amorphous InGaZnO₄, O atom (bonded to 2 In and 1 Zn; 3.87 Å from the defect) at an O vacancy (charge 0; the missing O was bonded to 2 Ga and 1 Zn; nearest metals Ga at 1.6 Å, Zn at 1.6 Å, Ga at 1.7 Å, Zn at 3.1 Å and In at 3.3 Å) by r²SCAN (remark: not checked against measurements; a learned potential made the glass; with the core hole its sign may differ) → initial-state ΔBE(O 1s) vs. the O mean in the defect-free film -0.29 eV, initial-state chemical shift of the O 1s XPS binding energy from the same atom's defect-free value -0.07 eV